[r2SCAN] Pt2Sb3Sn (Pm, no. 6): average imaginary part of the interband relative permittivity (800–2500 nm) = 19
[HSE06] KGe2Se4 (Cm): theoretical Eg = 2.27 eV